{"compound": "Cu", "space_group": "Fm-3m", "system": "Ru-O pair (Ru on Cu's site and interstitial O), 108-site supercell, 3.09 Å apart, sharing 3 host neighbours, O beside 6 Cu", "method": "r2SCAN", "remark": "not checked against measurements", "Eb (positive if bound) [eV]": -0.124}
{"compound": "one Li adatom on free-standing monolayer 1T-PtSe₂ with one Pt vacancy", "method": "r²SCAN+rVV10", "remark": "this method missed its lab check; a much deeper state that heals the lattice may be missing; a lower state that displaces an atom of the sheet isn't counted", "adsorption energy at the most stable site, relative to the isolated atom (positive = bound) [eV]": 2.87, "relative energy of the deepest site (zero: Li atom in its bulk) [eV]": -1.25, "lowest-energy-site energy with respect to an adatom on the pristine monolayer [eV]": -0.78}
{"compound": "single-atom W on a free-standing graphene monolayer with a C divacancy", "method": "HSE06+rVV10 on r²SCAN+rVV10 geometries", "remark": "the same calculation in r2SCAN+rVV10 missed its lab check", "adsorption energy at the most stable site, relative to the isolated atom (positive = bound) [eV]": 8.57, "energy of the transition state for crossing the sheet, with the free atom as zero [eV]": -7.20, "lowest-energy-site energy with respect to an adatom on the pristine monolayer [eV]": -8.02, "transition-state energy of through-layer migration, adatom on the pristine layer as reference [eV]": -6.65}
{"compound": "one nickel atom on free-standing monolayer 1H-WS₂ with one tungsten vacancy", "method": "HSE06+rVV10 on r²SCAN+rVV10 geometries", "remark": "the same calculation in r2SCAN+rVV10 missed its lab check", "adsorption energy at the most stable site, relative to the isolated atom (positive = bound) [eV]": 6.65, "energy of the transition state for crossing the sheet, with the free atom as zero [eV]": -6.59, "lowest-energy-site energy with respect to an adatom on the pristine monolayer [eV]": -4.57, "transition-state energy of through-layer migration, adatom on the pristine layer as reference [eV]": -4.51}
{"compound": "Al", "space_group": "Fm3̄m, No. 225", "system": "complex of substitutional Ru_Al with off-centre F_Al, separated by 4.35 Å, their lattice sites by 2.82 Å, no host atom adjacent to both, 3 Al around F, 108-site supercell", "method": "r2SCAN", "remark": "this method missed its lab check on indium's pairs in Cu and Ag; may include binding to the vacancy beside F; may not be converged with the k-mesh", "Eb (positive if bound) [eV]": -0.030}
{"compound": "one tin atom on an unsupported 1H-phase WSe₂ monolayer with one selenium vacancy on the upper side", "method": "RPBE on r²SCAN+rVV10 geometries", "remark": "the same calculation in r2SCAN+rVV10 missed its lab check", "adsorption energy at the most stable site, relative to the isolated atom (positive = bound) [eV]": 2.24, "energy of the transition state for crossing the sheet, with the free atom as zero [eV]": 4.05, "lowest-energy-site energy with respect to an adatom on the pristine monolayer [eV]": -1.78, "transition-state energy of through-layer migration, adatom on the pristine layer as reference [eV]": 4.51}
{"compound": "single Ni atom on free-standing graphene with a 3-atom vacancy cluster (trivacancy)", "method": "HSE06+rVV10 on r²SCAN+rVV10 geometries", "remark": "the same calculation in r2SCAN+rVV10 missed its lab check", "adsorption energy at the most stable site, relative to the isolated atom (positive = bound) [eV]": 6.13, "lowest-energy-site energy with respect to an adatom on the pristine monolayer [eV]": -5.56}
{"compound": "one Ga atom on free-standing monolayer 1H-MoS2 with two neighbouring S vacancies in the upper face", "method": "rev-vdW-DF2 on r²SCAN+rVV10 geometries", "remark": "the same calculation in r2SCAN+rVV10 missed its lab check", "adsorption energy at the most stable site, relative to the isolated atom (positive = bound) [eV]": 2.47, "energy of the transition state for crossing the sheet, with the free atom as zero [eV]": 1.22, "lowest-energy-site energy with respect to an adatom on the pristine monolayer [eV]": -1.15, "transition-state energy of through-layer migration, adatom on the pristine layer as reference [eV]": 2.54}
{"compound": "one Au adatom on 2% biaxially tensile-strained free-standing monolayer 1H-MoS₂ with two S vacancies, one on each face, as near as they can be", "method": "r²SCAN+rVV10", "remark": "this method missed its lab check", "adsorption energy at the most stable site, relative to the isolated atom (positive = bound) [eV]": 3.45, "relative energy of the deepest site (zero: Au atom in its bulk) [eV]": 0.37, "lowest-energy-site energy with respect to an adatom on the pristine monolayer [eV]": -2.39}
{"compound": "single Cd atom on suspended h-BN monolayer with a tetravacancy centred on one N whose 6 edge atoms are each terminated by one H", "method": "RPBE on r²SCAN+rVV10 geometries", "remark": "the same calculation in r2SCAN+rVV10 missed its lab check", "adsorption energy at the most stable site, relative to the isolated atom (positive = bound) [eV]": -0.13, "energy of the transition state for crossing the sheet, with the free atom as zero [eV]": 2.62, "lowest-energy-site energy with respect to an adatom on the pristine monolayer [eV]": 0.01, "transition-state energy of through-layer migration, adatom on the pristine layer as reference [eV]": 2.50}
{"compound": "single Mo adatom on a free-standing h-BN monolayer containing a single N vacancy", "method": "RPBE on r²SCAN+rVV10 geometries", "remark": "the same calculation in r2SCAN+rVV10 missed its lab check", "adsorption energy at the most stable site, relative to the isolated atom (positive = bound) [eV]": 3.27, "energy of the transition state for crossing the sheet, with the free atom as zero [eV]": -0.10, "lowest-energy-site energy with respect to an adatom on the pristine monolayer [eV]": -3.40, "transition-state energy of through-layer migration, adatom on the pristine layer as reference [eV]": -0.23}
{"compound": "one Cr atom on free-standing monolayer h-BN with a four-atom hole (one N and its three neighbours) whose 6 rim atoms each carry one H", "method": "RPBE on r²SCAN+rVV10 geometries", "remark": "the same calculation in r2SCAN+rVV10 missed its lab check", "adsorption energy at the most stable site, relative to the isolated atom (positive = bound) [eV]": -0.10, "energy of the transition state for crossing the sheet, with the free atom as zero [eV]": 1.27, "lowest-energy-site energy with respect to an adatom on the pristine monolayer [eV]": -0.03, "transition-state energy of through-layer migration, adatom on the pristine layer as reference [eV]": 1.14}